Simulation summary

When Mg on Ga's site next to Si on Ga's site in zinc-blende GaAs (space group F-43m) (charge 0, Cs symmetry, local vibrational mode: the highest of 6) is calculated with r2SCAN, the mode kinetic energy fraction on the defect Si is 0.82, the fractional contribution to the kinetic energy of the mode from one arsenic atom located 2.35 Å from the defect silicon is 0.11, the fractional contribution to the kinetic energy of the mode from one arsenic atom located 2.38 Å from the defect silicon is 0.04 and the vibration angle of the defect's Si atom from a ⟨111⟩ direction is 17 deg.
When Zn on Cu's site next to a vacancy of Cu in Cu2O (space group Pn-3m) (charge 0) is calculated with r2SCAN, the mean Bader charge per atom for 4 O atoms lying 2.0 Å from the defect center is -1.13 e, the mean Bader charge per atom for 4 Cu atoms lying 2.7 Å from the defect center is 0.53 e, the mean Bader charge per atom for 3 Cu atoms lying 3.2 Å from the defect center is 0.54 e and the mean Bader charge per atom for 4 Cu atoms lying 3.7 Å from the defect center is 0.55 e.
We ran HSE06 on a Ge dangling bond (O_3≡Ge•) near the nitrided GeO2/Ge(001) interface (5.1 Å into the amorphous GeO2 from interface 1, total charge 0, reaction: Ge• + H2O → Ge-OH + H) (remark: one path at one site in one model; the released atom ends up bonded, not free; an end point may not be fully relaxed; the path dips below its end; not checked against measurements) and found that its relative energy of the final state (zero: separated neutral dangling bond and H2O gas molecule) is 0.01 eV.
We ran ωB97X-D3(BJ) on the reactant complex of the gas-phase ligand exchange Ti(CH3)Cl3 + Al(N(CH3)2)3 → Ti(N(CH3)2)Cl3 + Al(N(CH3)2)2(CH3) (multiplicity = 1) and found that its entropy change from the isolated reactants at 298 K and 1 bar is -194.3 J/(mol K), its length of the additional Cl-Al bond between the two reactants is 2.23 Å, its Mayer bond order (MBO) of the additional Cl–Al bond linking the reactants is 0.70 and its q_Hirshfeld (first reactant fragment) is -0.07 e.
We ran r2SCAN on Mg on In's site in InAlP2 (space group P-4m2) and found that its Bader charge of the Mg atom in charge state 0 is 1.61 e and its Bader charge of the Mg atom in charge state -1 is 1.62 e.
We ran RPBE//rev-vdW-DF2 on the reaction Co(Me-amd)2* → Co(Me-amd)* + Me-amd* on Si-terminated CoSi2(111) precovered with 16.1 Si per nm² (1.49 nm² cell, Me-amd: N,N'-dimethylacetamidinate) (remark: the saddle has no imaginary mode on a rigid slab) and found that its forward activation barrier from the adsorbed reactant is 0.56 eV and its transition-state energy relative to the gas-phase reactant is -1.01 eV.
When Cr on Ga's site in alpha-Ga2O3 (space group R-3c) (neutral, 3 unpaired electrons, 1e20 defects/cm³, averaged over directions) is calculated with HSE06 (partly with r2SCAN force constants) + T-matrix and Boltzmann transport (remark: the same calculation in r2SCAN missed its lab check; leaves out scattering by the defect's spin or reorientation), the phononic thermal conductivity kph at 200 K is 24.2 W/(m K), the phononic thermal conductivity kph at 400 K is 10.4 W/(m K) and the phononic thermal conductivity kph at 600 K is 6.83 W/(m K).
We ran PW6B95-D3(BJ)//ωB97X-D3(BJ) on the gas-phase proton-transfer reaction WOCl4 + HBr → WOBrCl3 + HCl (remark: the same calculation in ωB97M-V missed its lab check on transition metals' reaction enthalpies) and found that its ΔrH(298 K) is -1.0 kJ mol⁻¹.